DFT results

LAK on r2SCAN geometries run on In-Ga-Zn oxide (amorphous, 10:1:1 metal atomic ratio), O atom (neighbours In at 2.03 Å (which has 4 O), In at 2.15 Å (5 O), In at 2.36 Å (6 O); 1.37 Å from the defect) at an O vacancy (charge +2; the missing O was bonded to 3 In; nearest metals In at 2.1 Å, In at 2.3 Å, In at 2.5 Å, In at 2.9 Å and In at 3.4 Å) (remark: such values missed their lab check; a learned potential made the glass) finished: oxygen-17 quadrupolar coupling C_Q = -2.79 MHz, EFG tensor asymmetry = 0.69
r²SCAN run on non-crystalline InGaZnO4, Ga atom (bonded to 5 O; to 6 O without the defect; 2.08 Å from the defect) at an O vacancy (charge +2; the missing O was bonded to 1 In, 1 Ga and 1 Zn; nearest metals Ga at 2.1 Å, Zn at 2.1 Å, In at 2.5 Å, Ga at 3.0 Å and Zn at 3.4 Å) (remark: such values missed their lab check; a learned potential made the glass) finished: ⁷¹Ga C_Q = 12.3 MHz, EFG tensor asymmetry = 0.33
r2SCAN + a Boltzmann size-effect model run on CrB-type scandium monosilicide (#63), single-crystalline, (110) top surface, in-plane current with I ⟂ [001], specularity parameter p = 0 at all surfaces (remark: not checked against measurements; its bulk resistivity comes from a calculation that missed its lab check) finished: line resistivity at 295 K (5 nm CD, aspect ratio 1) = 118 μΩ cm, line resistivity at 295 K (10 nm CD, aspect ratio 1) = 73.4 μΩ cm, line resistivity at 295 K (20 nm CD, aspect ratio 1) = 51.5 μΩ cm
HSE06 on r2SCAN geometries run on amorphous indium-zinc oxide (1:5 In:Zn), O atom (bonded to 1 In and 3 Zn; 2.61 Å from the defect) at interstitial H (charge -1; as H on metal; nearest metals Zn at 1.6 Å, In at 2.1 Å, Zn at 2.6 Å, Zn at 3.2 Å and Zn at 3.2 Å) (remark: such values missed their lab check; a learned potential made the glass; usually not the lowest form at this charge) finished: oxygen-17 quadrupolar coupling C_Q = -1.76 MHz
ωB97M(2)//PBE0-D3(BJ) run on gas-phase reaction [LuCl3]2 → 2 LuCl3 (remark: not checked against measurements) finished: enthalpy of dissociation at 298 K = 228.8 kJ/mol
r2SCAN+rVV10 run on a-SiCN:H (21 at.% H, Si46N32C26H28), reaction Si-C + NH3 → Si-NH2 + H-C of one molecule with one Si-C bond, local geometry of one 1.96 Å bond selected for an energetically low transition state: target Si linked to 1 H and 3 C, outgoing C to 4 Si with back bonds at 87°, 99° and 117° to the reacting bond (remark: the glass is a bond-switching model; this glass's gap and easiest reactions may be those of defects) finished: computed gamma-point energy gap of the simulation cell before exposure to the molecule = 3.06 eV, computed reactant-state energy gap of the cell at the Gamma point (molecule alongside) = 3.07 eV, computed Eg (supercell, Γ, product state) = 3.00 eV
r²SCAN run on amorphous In-Ga-Zn oxide (In:Ga:Zn = 1:1:2), interstitial H (charge -1) (remark: not checked against measurements; a learned potential made the glass; without the cell's charged background, about 0.2 eV higher per unit of positive charge; with the core hole its sign may differ; some sites include a lasting rearrangement of the glass; most sites probably have a lower form) finished: initial-state O 1s BE shift (avg. over O within 4 Å of the defect vs. same atoms without it, avg. of 21 sites) = -0.09 eV, minimum over 21 defect sites of the mean initial-state O 1s core-level binding-energy shift of O atoms within 4 Å of the defect, relative to the same atoms without the defect = -0.24 eV, initial-state chemical shift of the O 1s binding energy (average for neighbouring O atoms up to 4 Å from the defect, relative to their own defect-free values, upper end of the range over 21 sites) = 0.10 eV
RPBE//rev-vdW-DF2 run on H atom transfer from adsorbed COOH to the Si-terminated NbSi2(10-12) surface, leaving CO2* finished: activation energy from the adsorbed reactant = 0.81 eV